First-principles data

We ran revPBE on a lead substitutional on antimony (Pb_Sb) in marcasite-type nickel diantimonide (1 in 16) (remark: doubtful: it includes the strain energy of another functional's geometry) and found that its energy of substitution is 0.39 eV.
When a cadmium substitutional on gallium (Cd_Ga) (site 2 of 2) in AlGaN₃Sc (space group P3m1) (1 in 6) is calculated with MACE-MPA-0+D3(BJ) (machine-learned potential), the energy of substitution is 2.63 eV.